Simulation summary

r²SCAN run on Au8In2SnPbSb4 (space group #65) finished: mean atomic volume = 23 Å³ per atom
r²SCAN run on H3Se2 (space group #1), at a pressure of 4 GPa finished: calculated E_g^dir = 2.712 eV
SevenNet-l3i5 (machine-learned potential) run on Ba2AuCuP2 (space group #187), at a pressure of 6 GPa finished: mean atomic volume = 23 Å³ per atom
PET-OMat-S (machine-learned potential) run on Ga4Al2P3As3 (space group #6) finished: bulk modulus B_0 = 69 GPa
r²SCAN run on Cu2MgSnSTe3 (space group #8) finished: calculated E_g^dir = 0.410 eV
vdW-DF-C09 run on RhPdIn2 (space group #221) (remark: doubtful: it includes the strain energy of another functional's geometry) finished: E_f = -0.4 eV per atom
r²SCAN run on CrRuIrGa (space group #160) finished: magnetization M = 0.0 μB per atom
r2SCAN+SOC run on TiMnFePt (space group #47), uniaxially strained by -2.4% along [001] (remark: doubtful) finished: density of states within about 0.2 eV of the Fermi energy = 0.560 states/eV per atom, largest single-site spin moment (m_max) = 3.388 Bohr magnetons, largest single-atom μ_orb (magnitude) = 0.058 Bohr magnetons